Calculations on the reaction Ru(C6H6)(chd)* → Ru(cyclo[CH2CHCHCHCHCH])(C6H6)* + H* on Ru(0001) precovered with 1.3 chd per nm² (1.59 nm² cell, chd: 1,3-cyclohexadiene) with RPBE//rev-vdW-DF2 (remark: the search may have missed a lower arrangement of the layer; the reactant is unbound in this method, so this means little) yield a forward barrier E$_a$,fwd, referenced to the adsorbed reactant of 0.52 eV.